At the HISS level, monoclinic PdPtSr₄ in C2/m (on the lattice of Ba4PtPd) shows a computed electronic band gap of 0.00 eV.